Computed values

Formula	Symmetry	System	Method	Remark	Result
reaction Rh(Me-amd)(CO)2* → Rh(Me-amd)(CO)* + CO* on Rh(111) precovered with 23.5 B per nm²	-	1.57 nm² cell, Me-amd: N,N'-dimethylacetamidinate	harmonic transition-state theory on optB88-vdW//rev-vdW-DF2	the same calculation in rev-vdW-DF2 missed its lab check on clean surfaces' barriers; the layer has a lower arrangement that the search missed; the surface itself rearranges; the search may have missed a lower arrangement of the layer; may be too fast, as any rise to the separated fragments isn't counted	log10 of the reaction probability per gas-surface collision at 300 °C 0.0
amorphous ternary oxide containing indium and gallium in a mole ratio of 3 to 1	-	O atom (bonded to 4 In; 2.47 Å from the defect) at an O vacancy holding one H (charge -1; as H on metal; the missing O was bonded to 3 In and 1 Ga; nearest metals In at 1.9 Å, In at 2.0 Å, Ga at 2.1 Å, In at 2.7 Å and Ga at 3.7 Å)	r²SCAN	such values missed their lab check; a learned potential made the glass; it may ionize in a larger cell; metals trap two of the electrons, and in HSE06 such forms are almost never as stable as charge +1	C_Q(¹⁷O) -1.61 MHz; η (EFG) 0.49
inverse spinel O4SnZn2	P4122, no. 91	Au interstitial (Au_i)	r²SCAN	-	Bader charge of the Au atom in charge state +1 0.44 e
amorphous InGaZnO4 with a low mass density of 4.75 g cm⁻³	-	In atom (bonded to 5 O; 2.79 Å from the defect) at two interstitial H from a split H2 (charge 0; as one H on metal and a hydroxyl; the metals nearest to either H are In at 1.7 Å, Zn at 2.4 Å, Zn at 2.4 Å, In at 2.8 Å and Zn at 3.4 Å)	r²SCAN	not checked against measurements; a learned potential made the glass; the structure isn't a minimum in HSE06; with the core hole its sign may differ	In 1s BE shift (initial state only) vs. mean In BE of the defect-free film 0.26 eV; initial-state contribution to the In 1s binding energy shift, referenced to the same atom with no defect present 0.52 eV
baddeleyite (O2Zr)	-	substitutional Mo on the Zr site (MoZr), charge +1, spin 1/2, about C1 symmetry, nucleus: Zr with 7 O at 2.05 to 2.27 Å, 3.43 Å from the atom with the most spin	DD-PBE0 on HSE06 geometries	hardly checked against measurements for such a metal; the isotropic part lacks core polarization	axial hyperfine parameter b of ⁹¹Zr (defined by A∥ = a + 2b) -1.35 MHz
AB-type Ir-on-Ir(100) thermal ALD (A = Ir(acac)3, B = O2)	-	doses: 10 Pa for 2 s then 100 Pa for 10 s, with 5 s purges, acac: acetylacetonate	a mean-field microkinetic model on rev-vdW-DF2 (worse than guessing on published processes)	this model missed its lab check; the model has no sink for the precursor's carbon, so any that stays limits growth; saturation is unsure, as dense layers rebuild the surface; self-limited growth	net growth per cycle (GPC) of Ir at 100 °C 0.96 atoms/nm²; net growth per cycle (GPC) of Ir at 200 °C 0.94 atoms/nm²; net growth per cycle (GPC) of Ir at 300 °C 0.83 atoms/nm²
zinc-blende GaAs	F-43m	interstitial W, charge +1, spin 1/2, about C3v symmetry, nucleus: As with 4 Ga at 2.48 to 2.59 Å and 1 W at 2.78 Å, 2.78 Å from the atom with the most spin, mean of 3 alike	HSE06	-	quadrupole coupling constant e²qQ/h of ⁷⁵As 30.1 MHz; quadrupole asymmetry parameter 0.40; ∫(ρ↑ − ρ↓) dV over the atom's Voronoi cell 0.050 electrons; PAW-sphere p spin population of the atom 0.024 electrons
decomposition Al(N(CH3)2)3(a) → Al(N(CH3)2)2(a) + N(CH3)2(a) on pre-covered Al-terminated RuAl(100), 5.0 Cl nm⁻²	-	periodic surface cell of 1.61 square nanometres	RPBE//rev-vdW-DF2	the layer rearranges into a higher form than its reference, and a lower one may exist	transition-state energy relative to the adsorbed reactant 1.80 eV